First-principles data

| compound | symmetry | functional | energy of formation [eV/atom] |
|---|---|---|---|
| KAsS$_{2}$ | P-3m1 | PET-OMAD-S+D3(BJ) (machine-learned potential) | -0.71 |
| Sn$_{4}$SeTe$_{7}$ | Cm | rev-vdW-DF2 | -0.08 |